Computed values

With r2SCAN, we obtain for a 2D sheet of GeSc2Se4 (strained +1.5% along both in-plane axes) (remark: doubtful) an electron affinity (EA) of 4.92 eV.
With PBEsol, we obtain for a 2D sheet of WMoSe3Te (remark: doubtful) an electron affinity (EA) of 3.97 eV.
With r2SCAN, we obtain for a 2D sheet of GeSe an electron affinity (EA) of 3.35 eV.
With HSEsol, we obtain for a sheet of Ga2Sb2S3Te3 (remark: doubtful) an electron affinity (EA) of 4.35 eV.
Calculations on a 2D sheet of CdI2 with r2SCAN yield an electron affinity (EA) of 3.77 eV.
Calculations on a 2D sheet of BiSbSe3 (strained +1.2% along both in-plane axes) with PBEsol yield an electron affinity (EA) of 5.36 eV.
Calculations on a 2D sheet of GeSb2Se4 with HSE06@PBE (remark: doubtful) yield an electron affinity (EA) of 4.58 eV.
With PBEsol, we obtain for a 2D sheet of GeSnS2Se2 an electron affinity (EA) of 5.62 eV.
With HSE06@PBE, we obtain for a 2D sheet of MoS2 (strained -0.8% along both in-plane axes) an electron affinity (EA) of 3.59 eV.
With PBE, we obtain for a 2D sheet of TlBr an electron affinity (EA) of 2.42 eV.
Calculations on a 2D sheet of Mo2SeS3 (strained +1.6% along both in-plane axes) with PBEsol yield an electron affinity (EA) of 4.45 eV.
With HSEsol, we obtain for a 2D sheet of SnBrI (remark: doubtful) an electron affinity (EA) of 3.70 eV.
Calculations on a sheet of Sb2Se2Te (-1.5% biaxial strain in its plane) with PBEsol (remark: doubtful) yield an electron affinity (EA) of 4.52 eV.
Calculations on a 2D sheet of NiO2 with HSE06 yield an electron affinity (EA) of 6.74 eV.
With rev-vdW-DF2, we obtain for a 2D sheet of InGaSe2 (remark: doubtful) an electron affinity (EA) of 4.83 eV.
Calculations on a 2D sheet of ReNbS2Te2 (strained +2.4% along both in-plane axes) with PBE (remark: doubtful) yield an electron affinity (EA) of 3.77 eV.